HISS run on 4H-SiC [P63mc, no. 186], silicon vacancy neighboring aluminum incorporated on the silicon sublattice, hk configuration on Si sites, total magnetic moment 3 μ_B for q = -2 and 2 μ_B for q = -3 (remark: the spin is unsure; the pair isn't bound at some charges; such barriers missed their lab check, and real ones can be far lower) finished: ΔE_b for e⁻ capture (Marcus), initial charge state -2 = 0.03 eV